DFT results

PBEsol on rescaled r2SCAN geometries gives P interstitial migration in tantalum nitride TaN (P-62m, #189) (resting state: P_N + kicked-out N) (remark: not checked against measurements; the small cell strains the interstitial, raising its energy; the small cell strains the saddle, raising its energy; a lower path may have been missed) a migration barrier for diffusion along [001] (without zero-point energy) of 4.66 eV and a migration barrier for diffusion along [001] (with zero-point energy from r2SCAN) of 4.65 eV.
r2SCAN+rVV10//rev-vdW-DF2 predicts that Al(C2H5)3 adsorbed on Al/Sc-terminated Al3Sc(111) precovered with 2.5 (MeCp) per nm² (2.03 nm² surface supercell) (remark: the same calculation in rev-vdW-DF2 missed its lab check on clean surfaces; the surface itself rearranges; may include a further rebuilding of the surface) has an adsorption energy (negative if bound) of -0.90 eV.
r²SCAN predicts that N_{P}-Si_{Ga} in gallium phosphide GaP (charge -1, atom: Si with 1 N at 1.72 Å, 2 P at 2.41 Å and 1 Ga at 2.48 Å, part of the defect) has a Bader charge of Si (ground state) of 1.55 e.
optB88-vdW//rev-vdW-DF2 gives the cleavage of CH₃CHCH₂* into CH₂CHCH₂* and H* on the Al/Cu-terminated (101) surface of θ-phase CuAl₂ (remark: the same calculation in rev-vdW-DF2 missed its lab check) an activation barrier from the adsorbed reactant of 0.75 eV and an energy of the transition state relative to the gas-phase reactant of 0.28 eV.
HSE predicts that a Si atom (bonded to 1 H at 1.48 Å, 1 O at 1.77 Å and 2 Si at 2.29 to 2.30 Å; bonded to the added H; 1.0 Å into the Si from the interface) at interstitial H (charge +1; 0.1 Å into the amorphous SiO2 from the interface) in a stack of SiO₂ film on the Si(110) substrate (remark: one small model of the interface) has an intrinsic-atomic-orbital (IAO) charge of Si (ground state) of 0.53 e.
PBEsol on HSE06 geometries gives a Ge dangling bond (backed by three Ge) (charge 0; spin moment 1 μB; 0.4 Å into the Ge from the interface; nearest its centre are Ge at 0.0 Å, Ge at 2.5 Å and Ge at 2.5 Å) in a stack of HfO₂ film on the Ge(001) substrate (remark: atoms' shifts narrowly missed their lab check; one small model of the interface; includes a wider rearrangement of the stack) an initial-state Ge 2p binding-energy shift caused by the defect (one atom 0.0 Å from the defect's centre) of 0.17 eV, an initial-state Ge 2p binding-energy shift caused by the defect (mean over 2 atoms 2.5 Å from the defect's centre, the lower in value of 2 sorts there) of -0.03 eV, an initial-state Ge 2p binding-energy shift caused by the defect (one atom 2.5 Å from the defect's centre, the higher in value of 2 sorts there) of 0.02 eV, an initial-state O 1s binding-energy shift caused by the defect (mean over 2 atoms 3.1 Å from the defect's centre) of 0.12 eV, an initial-state O 1s binding-energy shift caused by the defect (one atom 3.4 Å from the defect's centre) of -0.07 eV and an initial-state O 1s binding-energy shift caused by the defect (one atom 3.7 Å from the defect's centre) of 0.25 eV.
r2SCAN+rVV10//rev-vdW-DF2 gives CH₃CH(CH₃)OH(ads) → CH₃CH(CH₂)OH(ads) + H(ads) on the Pt(111) surface (remark: not checked against measurements) a reaction energy (each species adsorbed separately) of -0.28 eV.
LAK on r2SCAN geometries predicts that a Ga atom (bonded to 4 O; 3.95 Å from the defect) at interstitial H (charge -1; as H on metal; nearest metals Ga at 1.6 Å, Ga at 2.3 Å, Ga at 3.0 Å, Ga at 3.1 Å and Ga at 3.2 Å) in amorphous Ga₂O₃ (remark: such values missed their lab check; a learned potential made the glass; usually not the lowest form at this charge) has a quadrupole coupling C_Q of ⁷¹Ga of -19.9 MHz.
rev-vdW-DF2 predicts that the reaction BH3* → BH2* + H* on Mo(321) precovered with 6.3 I per nm² (1.11 nm² cell) has a B-H distance in the transition state (breaking bond) of 1.70 Å, a magnitude of the transition state's imaginary frequency (rigid slab) of 461 cm-1, a net Bader charge on the adsorbate in the transition state of -0.91 e and a zero-point correction to the forward barrier of -0.06 eV.
PBEsol ΔSCF on r2SCAN geometries predicts that an O atom (bonded to 1 H at 1.01 Å, 1 Ti at 2.05 Å and 2 Hf at 2.33 to 2.34 Å; bonded to the added H; 2.2 Å into the monoclinic HfO2(010) from the electrode's outer plane) at H on O's site (2.0 Å into the monoclinic HfO2(010) from the electrode's outer plane) in a stack of monoclinic HfO2(010) between TiN(001) electrodes with 7.5 more O per nm² (remark: atoms' shifts narrowly missed their lab check; one small model of the interface; includes a wider rearrangement of the stack; atoms move off their sites; the shift's zero is unsure by a few tenths of an eV) has a core-level O 1s binding-energy shift (relative to the mean line 3 to 5.5 Å from the metal in the monoclinic HfO2(010) without the defect) of 0.37 eV, an initial-state part of the O 1s shift (relative to the mean line 3 to 5.5 Å from the metal in the monoclinic HfO2(010) without the defect) of 0.47 eV and a final-state (screening) part of the O 1s shift (relative to the mean line 3 to 5.5 Å from the metal in the monoclinic HfO2(010) without the defect) of -0.10 eV.
r²SCAN gives N on O's site near the interface of amorphous Al2O3 on amorphous In3GaZn2O8 (0.1 Å into the amorphous In3GaZn2O8 from interface 1, at a site bonded to 1 Al + 1 Ga + 1 In) (remark: one site in one model; the glass itself may hold the carrier; includes a wider rearrangement of the stack; not converged with the cell's size; an unsure charge correction; its depth differs with its charge; the same calculation in HSE06 missed its lab check) a transition level above valence band of amorphous In3GaZn2O8 (+5/+4) of 0.21 eV and a transition level above valence band of amorphous In3GaZn2O8 (+4/+3) of 1.12 eV.
HSE predicts that interstitial Ti in ferroelectric LiNbO3 (R3c) (remark: a lower state may be missing; less sure for a partly filled d or f shell; the host's gap is unsure; the guest may have taken a host atom's site; this method missed its lab check) has a transition level below conduction band (+3/+2) of 0.82 eV.